Calculated properties

[PBEsol] hydroxylated (101) face of α-cristobalite SiO₂ with 4.9 OH nm⁻² present as single silanols, band of the O-H stretch of weakly hydrogen-bonded OH bonded to Si (2 modes per cell) at the reacting site after the step O-HfCl3* + O → O-HfOCl2* + Cl (earlier: HfCl4 binds at O-H and loses Cl as HCl), 1.6 nm² cell (remark: not checked against measurements; the product may have lower forms): infrared intensity (per cell, field normal to the surface) = 22 km/mol